With DFT-r2SCAN, we obtain for an O vacancy with 2 La in place of 2 Hf beside it near the interface of amorphous HfO2 on amorphous SiO2 (2.7 Å into the amorphous HfO2 from interface 1) (remark: one site in one model; a metastable level in HSE06; the glass itself may hold the carrier; includes a wider rearrangement of the stack; the same calculation in HSE06 missed its lab check) an Et − Ev (+1/0), a-HfO₂ of 0.31 eV.